Calculated properties

## Al8AsSb7 (P3m1), Cd substituting for Al (site 6 of 8), 1 in 32
HSE06 results
remark: doubtful
calculated widest band gap in the vicinity of the Fermi level: 0.699 eV
net μ$_{spin}$ per cell: 0.000 Bohr magnetons
maximum site-projected spin moment: 0.000 Bohr magnetons

## In$_4$AlP$_2$As$_3$ (P1, No. 1), neutral phosphorus antisite on the indium site (site 3 of 4), 30-atom cell
HISS results
calculated widest band gap in the vicinity of the Fermi level: 0.698 eV
calculated HOMO-LUMO energy gap ΔE$_{HL}$: 0.698 eV

## ordered In$_{0.5}$Al$_{0.5}$Sb (Pm, No. 6)
PBEsol+D3(BJ) results
calculated widest band gap in the vicinity of the Fermi level: 0.401 eV
calculated HOMO-LUMO energy gap ΔE$_{HL}$: 0.401 eV

## copper(II) tetracyanidoborate (CuB₂C₈N₈), two-dimensional crystal
HSE06 results
calculated widest band gap in the vicinity of the Fermi level: 4.664 eV
calculated HOMO-LUMO energy gap ΔE$_{HL}$: 4.664 eV
maximum site-projected spin moment: 0.815 Bohr magnetons

## Cd2HgTe3 (P3m1), P substituting for Te (next to 3 Cd and 1 Hg), 1 in 12
r2SCAN+D4 results
calculated widest band gap in the vicinity of the Fermi level: 0.520 eV
calculated HOMO-LUMO energy gap ΔE$_{HL}$: 0.000 eV

## Sc$_4$Al$_3$N$_7$ (Cm, No. 8), neutral scandium vacancy defect (site 2 of 4), 42-atom cell
PBEsol results
calculated widest band gap in the vicinity of the Fermi level: 0.690 eV
calculated HOMO-LUMO energy gap ΔE$_{HL}$: 0.000 eV

## HgZn$_2$SeTe$_2$ (P3m1, No. 156)
HSE06 results
calculated widest band gap in the vicinity of the Fermi level: 0.465 eV
calculated HOMO-LUMO energy gap ΔE$_{HL}$: 0.465 eV

## YSc$_2$InN$_4$ (P2/m, No. 10), neutral nitrogen vacancy defect (next to 2 In, 3 Sc and 1 Y), 32-atom cell
HSEsol results
calculated widest band gap in the vicinity of the Fermi level: 1.091 eV
calculated HOMO-LUMO energy gap ΔE$_{HL}$: 0.000 eV

## Cs$_2$InCl$_5$ (I4mm, No. 107), neutral chlorine vacancy defect (1-fold site), 32-atom cell
HSE06 results
calculated widest band gap in the vicinity of the Fermi level: 2.250 eV
calculated HOMO-LUMO energy gap ΔE$_{HL}$: 1.596 eV
net μ$_{spin}$ per cell: 1 Bohr magnetons
maximum site-projected spin moment: 0.356 Bohr magnetons

## MgNbOsGa (F-43m)
AM05 results
calculated widest band gap in the vicinity of the Fermi level: 0.358 eV
calculated HOMO-LUMO energy gap ΔE$_{HL}$: 0.358 eV

## LuBiO$_3$ (R3c, No. 161)
PBEsol results
calculated widest band gap in the vicinity of the Fermi level: 3.019 eV
calculated HOMO-LUMO energy gap ΔE$_{HL}$: 3.019 eV

## MgHgTe2 (C2/c), Se substituting for Te, 1 in 16
HSE06 results
calculated widest band gap in the vicinity of the Fermi level: 2.154 eV
calculated HOMO-LUMO energy gap ΔE$_{HL}$: 2.154 eV

## MgCdHg$_6$S$_8$ (P$\bar{4}$2m, No. 111), neutral sulfur antisite on the mercury site (site 2 of 3), 32-atom cell
HSE06 results
calculated widest band gap in the vicinity of the Fermi level: 1.155 eV
calculated HOMO-LUMO energy gap ΔE$_{HL}$: 1.155 eV

## Ca2Al2O5 (Ima2)
TASK results
calculated widest band gap in the vicinity of the Fermi level: 5.938 eV
calculated HOMO-LUMO energy gap ΔE$_{HL}$: 5.938 eV

## CaPdF$_4$ (I4/mcm, No. 140)
evGW@r2SCAN results
remark: doubtful
calculated widest band gap in the vicinity of the Fermi level: 6.192 eV

## tribarium silicate (Ba$_3$SiO$_5$) (I4/mcm, No. 140), substitutional magnesium on the silicon site, 1 in 4
PBEsol results
calculated widest band gap in the vicinity of the Fermi level: 3.792 eV
calculated HOMO-LUMO energy gap ΔE$_{HL}$: 0.000 eV

## K$_2$YSbSe$_4$ (P2/m, No. 10), substitutional phosphorus on the selenium site (next to 1 Sb and 2 Y), 1 in 16
PBEsol results
calculated widest band gap in the vicinity of the Fermi level: 1.315 eV
calculated HOMO-LUMO energy gap ΔE$_{HL}$: 0.000 eV

## In$_3$AlP$_3$As (Pmm2, No. 25), neutral phosphorus antisite on the aluminum site, 32-atom cell
AK13 results
calculated widest band gap in the vicinity of the Fermi level: 0.785 eV
calculated HOMO-LUMO energy gap ΔE$_{HL}$: 0.785 eV

## Cu₂ZnGeS₃Te (Cm), neutral zinc on the tellurium site, 32-atom cell
HSE06 results
calculated widest band gap in the vicinity of the Fermi level: 0.644 eV
calculated HOMO-LUMO energy gap ΔE$_{HL}$: 0.644 eV

## magnesium orthogermanate (Mg$_2$GeO$_4$) (Pbam, No. 55), neutral magnesium vacancy defect, 28-atom cell
PBEsol results
remark: doubtful: this method may have relaxed the cell to another structure than the given one
calculated widest band gap in the vicinity of the Fermi level: 3.325 eV
calculated HOMO-LUMO energy gap ΔE$_{HL}$: 0.000 eV
experimental value: Mg2GeO4 (spinel, Fd-3m): optical gap 5.1 eV (film, spectroscopic ellipsometry)

## GaAl$_6$P$_2$As$_5$ (R3m, No. 160), neutral arsenic vacancy defect (site 3 of 5), 42-atom cell
HSE06 results
remark: doubtful
calculated widest band gap in the vicinity of the Fermi level: 0.549 eV
net μ$_{spin}$ per cell: 0.500 Bohr magnetons
maximum site-projected spin moment: 0.035 Bohr magnetons

## MgH4O2At2 (C2/m)
rMGGAC results
calculated widest band gap in the vicinity of the Fermi level: 4.099 eV
calculated HOMO-LUMO energy gap ΔE$_{HL}$: 4.099 eV

## CaMnGe$_2$O$_7$ (C2, No. 5), substitutional lead on the germanium site, 1 in 6
HSEsol results
calculated widest band gap in the vicinity of the Fermi level: 2.744 eV
calculated HOMO-LUMO energy gap ΔE$_{HL}$: 2.744 eV
net μ$_{spin}$ per cell: 9 Bohr magnetons
maximum site-projected spin moment: 2.717 Bohr magnetons

## Ag4TeO4S (P213), Si substituting for S, 1 in 4
r²SCAN results
calculated widest band gap in the vicinity of the Fermi level: 0.924 eV
calculated HOMO-LUMO energy gap ΔE$_{HL}$: 0.000 eV